Simulation summary

orthorhombic RhSn10Ge4SbO32 (Fmmm, No. 69) by r2SCAN => magnetization M 0.0 μB/atom
1T-TiS2 (P-3m1) by HSE06 => computed band gap Eg 0.6 eV [experiment: optical gap 0.7 eV (C6, 298 K, Ti1+xS2, x near 0)]
tetragonal AgZn2GaSe4 (I-42m, No. 121), (102) face by r2SCAN => VBM depth below vacuum 5.8 eV
LaTaO4 (P2/c), F on O's site by the study of a defect in HSE06 (with r²SCAN's lattice and size correction) => dopant donor ionisation energy from the conduction-band edge calculated with HSE06 0.79 eV, ionisation energy of the defect's deepest level with respect to the nearer band edge (HSE06) 0.79 eV
rhombohedral yttrium(III) selenide (R-3m, No. 166) by r²SCAN+rVV10 => theoretical density 4.86 g/cm³, ΔE vs. competing phases 81 meV/atom, crystal binding energy relative to isolated atoms 5.47 eV/atom [experiment: Y2Se3 (Fddd): density 5.13 g/cm³]
orthorhombic UHf3C4 (Pmmm, No. 47) by r2SCAN => atomic volume 13 A^3/atom
orthorhombic BiHf23O48 (F222, No. 22) by r2SCAN => magnetization M 0.0 μB/atom
hexagonal nickel nitride (P6_322, No. 182), (11-22) face, non-spin-polarized by r2SCAN => surface formation energy 1.8 J/m^2
Zn4SnP2S3 (I-4m2), (100) surface by r2SCAN => surface formation energy 0.7 J/m^2
trigonal HgCd2F6 (P3_112, No. 151) by DD-RSH-CAM with spin-orbit coupling => computed Eg^dir − Eg (DD-RSH-CAM) 0.01 eV
triclinic Ag15InSn7TcSe8S16 (P1, No. 1) by r²SCAN+rVV10 => atomic volume 25 A^3/atom
monoclinic LaSiO3 (P2_1/c, No. 14) by r2SCAN => atomic volume 15 A^3/atom